## aqueous [Sn(C6H4O2)(OH)4]²⁻, octahedral, singlet, ligand bound by 2 phenolic O; ligand, in any protonation state: catecholate
ωB97M-V/SMD//B3LYP-D4 with no outer waters results
IAO charge on Sn: 1.90 e
intrinsic atomic orbital charge on the catecholate ligand: -1.38 e
mean q$_{IAO}$ per OH ligand: -0.63 e
maximum hydrogen IAO charge: 0.378 e